HfBBi (Cmcm) by a learned potential, which relaxed it where DFT didn't => volume of the structure optimised with an ML potential alone 18.86 Å3/atom, E_form (relaxed and evaluated with an ML potential) -0.542 eV per atom, ML-predicted energy above hull at the ML-relaxed geometry 112 meV per atom